Task: estimate the PBEsol result for AuBS<sub>2</sub> [P2<sub>1</sub>].
Answer: formation energy per atom -0.2 eV per atom